Computed values

Task: estimate the DFT (PBE) result for sodium hydride (Fm-3m).
Answer: ε(0) 10

Task: estimate the DFT (PBEsol) result for a (10-11) film of tellurium (approximately 15 Å thick, with S on the outermost Te sites).
Answer: WF 6.0 eV

Task: estimate the DFT (PBEsol) result for Zn_Cu in delafossite YCuO2 (R-3m) (1 of 7 replaced).
Answer: substitution energy 0.9 eV

Q: What does DFT (PBE) give for the α-aluminium trifluoride(10-10) surface (thickness t = 7.1 Å)?
A: The theoretical lowest direct bandgap is 6.066 eV.
When bulk AlF3 (R-3c) is measured, the band gap is 11.0 eV (approximate value).

Task: estimate the PBE+D3(BJ) result for Te_Bi⁰ in a sheet of BiSbTe3 (20-atom host supercell) (remark: doubtful).
Answer: net spin magnetic moment per cell 0.023 μ_B and largest atomic spin magnetic moment 0.008 μ_B

Q: What does PET-MAD-S 1.6 (machine-learned potential) give for CuAu-ordered In0.5Ga0.5Sb?
A: The θD from elastic constants is 215.4 K.

Q: What does PW91 give for manganomanganic oxide (I41/amd)?
A: The largest atomic spin magnetic moment is 4.155 μ_B.
In the lab, it shows an ordered moment of 3.17 μB (hausmannite, for Mn, 29 K, octahedral B' site).

Q: What does RPBE give for a sheet of ordered HfSnTe0.5S1.5Se2 (remark: doubtful)?
A: The E_vac − E_CBM is 5.6 eV.